{"formula": "BaPbO3", "sg": "Imma, orthorhombic", "case": "uniaxial strain ∥ [100]: +1%", "xc": "DFT-LDA", "remark": "doubtful: the gap is so narrow that the bands may be inverted", "hole mass (harmonic mean over directions) [m_e]": 1.687}
{"formula": "SiGe5Sb8", "sg": "Pm, monoclinic", "xc": "DFT (r2SCAN)", "mean distance from the Sb site to its 3 nearest neighbours [Å]": 2.701}
{"formula": "Sc2ZnPb", "sg": "P4/mmm, tetragonal", "case": "uniaxial strain ∥ [100]: +3%", "xc": "DFT (PBEsol)", "remark": "without LO-TO splitting", "highest zone-center phonon frequency [cm⁻¹]": 231}
{"formula": "InGa7Se8", "sg": "P3m1", "xc": "r2SCAN+D3(BJ)", "theoretical band gap [eV]": 1.1}